According to DFT (r2SCAN), ThB in Cmcm has a V/N of 21 A^3/atom.
According to r2SCAN+U, schafarzikite-type CoAs2O4 has a V/N of 14 A^3/atom.
At the DFT (PBEsol) level, MoRe2Si in Fm-3m shows a compression modulus of 315 GPa.
At the DFT (r2SCAN) level, GaSiO2 in P1 shows a density of 3.29 g/cc, a decomposition energy ΔEd (compound minus competing phases) of 57 meV per atom, a cohesive energy of 5.51 eV/atom and a Fermi-level density of states of 0.07 per eV per atom.
At the DFT (r2SCAN) level, perovskite MnVO3 in Pnma (remark: the magnetic order is undecided) shows a net magnetic moment μ of 1.2 μB per atom.
According to a test of r2SCAN's magnetic order (no splitting calculated), CuHg2NiO4 in P2/c has a mean altermagnetic spin-splitting energy calculated with the HSE06 hybrid functional of 0.000 eV.
According to r2SCAN+U, Ba3VO4(PO4) in R3m has a V/N of 15 A^3/atom.
At the DFT (r2SCAN) level, Be6P3N in I-4m2 shows a density of 2.20 g/cc and a cohesive energy of 4.20 eV/atom.
According to DFT (r2SCAN), Rh2PdSi3 in P212121 has a V/N of 14 A^3/atom.
According to DFT (r2SCAN), CuFeO(AsO4) in C2/c has a net magnetic moment μ of 0.0 μB per atom.
At the DFT (r2SCAN) level, V2ZnSn2 in Pcc2 shows a V/N of 18 A^3/atom.
According to r2SCAN+U, CuFeSc2O6 in C2/m has a V/N of 11 A^3/atom.
At the HSEsol level, silver orthovanadate in P212121 shows a computed minimum direct band gap of 2.89 eV, a density of 6.12 g/cc and a decomposition energy ΔEd (compound minus competing phases) of 50 meV per atom.
At the r2SCAN+rVV10 level, Pb2TiO5 in Aea2 shows a V/N of 14 A^3/atom.
According to DFT (r2SCAN), TiTaMn3Co in P63mc (treated as non-magnetic) has a density of 10.07 g/cc, a cohesive energy of 4.53 eV/atom and a Fermi-level density of states of 1.161 per eV per atom.
At the r2SCAN+rVV10 level, o'-phosphorus pentoxide in Pnma shows a compression modulus of 49 GPa. Experimentally, P2O5 (amorphous) has a bulk modulus of 25.3 GPa.
According to r2SCAN+U, HfTi3O5 in Cm has a density of 6.20 g/cc and a decomposition energy ΔEd (compound minus competing phases) of 99 meV per atom.
At the r2SCAN+U level, NiPdO3 in C2/m shows a largest local moment of 1.68 μ_B, a volume magnetization μ0M of 0.00 T and an energy of the lowest non-ferromagnetic order relative to the ferromagnetic state of -18.8 meV per magnetic atom.
According to DFT (r2SCAN), CoRhAs in Pnma has a formation enthalpy of -0.2 eV/atom.
According to hybrid DFT (HSE06), Hf2GaSb3 in P-4m2 has a computed energy band gap of 0.0 eV.
At the DFT (r2SCAN) level, TaCoNiAl in F-43m shows a compression modulus of 202 GPa.
At the r2SCAN+U level, Li3Mg2Ni2RuO8 in Fmm2 shows a decomposition energy ΔEd (compound minus competing phases) of 22 meV per atom.
At the r2SCAN+U+rVV10 level, NiNbF8 in P-1 shows a V/N of 13 A^3/atom.
According to r2SCAN+DMFT at 600 K with a fixed double counting, paramagnetic, HfFe4Si2 in Pnnm (double counting: fixed, bands: r2scan, kelvin: 600) has a paramagnetic DMFT band gap of 0.0 eV, a largest persistent on-site moment along one axis in the paramagnetic DMFT solution of 0.82 μ_B and a largest equal-time local moment along one axis in DMFT of 1.91 μ_B.